ScIn2GaO6 in R3, -1.2% biaxial strain in the (0001) plane | MACE-MPA-0 (machine-learned potential) | cell volume per atom 11.9 Å³ per atom
ScGa₂BN₄ in P3m1 | r²SCAN | formation enthalpy -0.74 eV per atom
LaScSi in I4/mmm | PET-OMAD-S (machine-learned potential) (remark: without LO-TO splitting) | highest phonon wavenumber at q = 0 (without LO–TO splitting) 306 cm-1
CsLiH₄SO₅ in Cm, ε_biax = +3% in the (001) plane, all other strains zero | r2SCAN+rVV10 (remark: doubtful) | directionally averaged hole effective mass (harmonic mean) 3.438 m_e
Tl₈C₄Te₂SeS in R3m, biaxially strained by -2% in the (112̄0) plane | HSE06 (remark: doubtful: it includes the strain energy of another functional's geometry) | elastic strain energy -1.155 meV atom⁻¹
Fe₂Co₃Ni₃ in P4̄m2, biaxially strained by +0.5% in the (001) plane | MEAM (force field) | elastic strain energy 0.454 meV atom⁻¹ | half-trace of the in-plane stress tensor (compression negative) 1.275 GPa
Ta₃NbN₄O₄ in Cm | WC (remark: doubtful) | average electron effective mass 1.25 m_e
InGaAl₂AsP₂Sb in Pm, shear strain of +0.75% between the [001] and [010] directions | MS2 | average electron effective mass 0.18 m_e
Mo₄S₃Se₄Te in Cm, uniaxial strain ε = +0.8% along [010] | r2SCAN+rVV10 | calculated smallest direct gap 1.109 eV
SnPtS₃Se, sheet, uniaxial ε = +3% along the shortest lattice translation | PBE (remark: doubtful) | ionisation energy 6.29 eV
LiBiCr₄O₈ in Imm2 | PBE | largest atomic spin magnetic moment 2.704 Bohr magnetons
Mo₅B₆ in Cmmm, biaxially strained by +1% in the (010) plane | PBEsol | longest Mo–X distance (X = first-shell neighbor) 2.481 angstrom | out-of-plane strain ε⊥ for the (010) orientation -0.740 %
Ba₂ZrNbO₆ in Fm3̄m | SevenNet-l3i5 (machine-learned potential) | minimum optical phonon frequency ω_min at the Γ point (imaginary modes negative) 90.04 cm-1
Ga3N3H2, sheet | HSE06@PBE | calculated band gap 1.75 eV
Sn₃PtTe₈ in C2/m | LDA | electronic DOS in a window of about ±0.4 eV centered on the Fermi energy 0.481 states/eV per atom
GeSc2Se2Te2 in Imm2 | PBE (remark: doubtful: it includes the strain energy of another functional's geometry) | formation enthalpy -0.97 eV per atom
MoRu₂Al in Fm3̄m | PET-OMat-S (machine-learned potential) | longitudinal sound velocity vl (polycrystalline) 5.936 km s⁻¹ | polycrystalline transverse sound velocity 2.767 km s⁻¹ | Debye characteristic temperature from elastic data 382.6 K
B11 TiAg in P4/nmm, +1.5% uniaxial strain along [100], other dimensions held | EAM (force field) (remark: without LO-TO splitting) | highest phonon wavenumber at q = 0 (without LO–TO splitting) 252 cm-1
CdZnO2 in R-3m | LDA | cell volume per atom 10.9 Å³ per atom
Ta₃FeS₆ in P6₃22, -1.5% [0001] uniaxial strain, lateral dimensions fixed | PBEsol | net magnetization 0.04 μB per atom
WCu₂Al in Fm3̄m | PBEsol | formation enthalpy 0.31 eV per atom
RhIr₃O₈ in Cmmm, shear strain of +3.38% between the [001] and [010] directions | PBEsol | average nearest-neighbor distance 1.954 angstrom | d_min(Rh–first shell) 1.965 angstrom | longest Rh–X distance (X = first-shell neighbor) 1.989 angstrom
GaAl2BN4 in P3m1, at 6 GPa | PBEsol | cell volume per atom 9.4 Å³ per atom
ThSe₂ (thorium diselenide) in Pnma | HSE06 | calculated smallest direct gap 1.347 eV